First-principles data

AsC2SeSn4 (P-6m2); PBEsol; near-Fermi-level density of states (DOS, window half-width ≈ 0.2 eV) 0.270 states/eV per atom
B7N4P3 (I-4m2); GFN1-xTB (tight binding) (remark: doubtful); harmonic average of the effective mass of holes over crystal directions 0.519 m₀